At the ωB97M-V//ωB97X-D3(BJ) level, the gas-phase reaction MoCp2 + SiH3OH → MoH(OSiH3)Cp2 (second reactant: a molecular model of a lone silanol, in its smallest model; surface modeled: silica) (remark: not checked against measurements) shows a reaction Gibbs energy Δ_rG at 200 °C and 1 bar of -5.5 kJ/mol, a reaction Gibbs energy Δ_rG at 300 °C and 1 bar of 14.0 kJ/mol and a reaction Gibbs energy Δ_rG at 400 °C and 1 bar of 33.4 kJ/mol.